Calculated properties

r²SCAN+rVV10 with HSE06 band edges gives the LaPb$_{3}$ (110) (Pm$\bar{3}$m)/lanthanum yttrium oxide (100) (Pnma) interface (remark: this method failed a lab check: a barrier's change between two metals on one substrate) a Φ$_{Bn}$ of 2.34 eV and a Φ$_{Bp}$ of 4.01 eV.
r²SCAN+rVV10 with HSE06 band edges predicts that the Nb$_{3}$B$_{4}$ (001) (Immm)/AlGaAs$_{2}$ (112) (P$\bar{4}$m2) [zincblende (110)] interface (remark: this method failed a lab check: a barrier's change between two metals on one substrate) has a Φ$_{Bn}$ of 1.04 eV and a Φ$_{Bp}$ of 0.71 eV.
r²SCAN with HSE06 band edges predicts that WIr deposited on InGaP$_{2}$ (110) (remark: this method failed its lab check) has a Φ$_{Bn}$ of 0.86 eV and a Φ$_{Bp}$ of 0.88 eV.
r²SCAN+rVV10 with HSE06 band edges gives the tetragonal zirconia-type hafnium oxide (001)/zinc (0001) interface a Φ$_{Bn}$ of 1.28 eV.
r²SCAN with HSE06 band edges predicts that Er$_{3}$Si$_{5}$ deposited on silicon (100), with interfacial Pt (remark: this method failed its lab check; 4f levels left out) has a Φ$_{Bn}$ of 0.23 eV and a Φ$_{Bp}$ of 0.89 eV.
r²SCAN+rVV10 with HSE06 band edges predicts that Pnma NiGe(001) on R-3c Al2O3(01-12) (remark: this method failed a lab check: a barrier's change between two metals on one substrate) has a Φ$_{Bn}$ of 3.72 eV and a Φ$_{Bp}$ of 4.47 eV.
r²SCAN with HSE06 band edges predicts that RhBi on F-terminated diamond(110) (remark: this method failed its lab check) has a Φ$_{Bn}$ of 0.86 eV and a Φ$_{Bp}$ of 4.43 eV.
r²SCAN with HSE06 band edges gives tantalum monoboride deposited on InAlAs$_{2}$ (110) (remark: this method failed its lab check) a Φ$_{Bn}$ of 0.43 eV and a Φ$_{Bp}$ of 0.93 eV.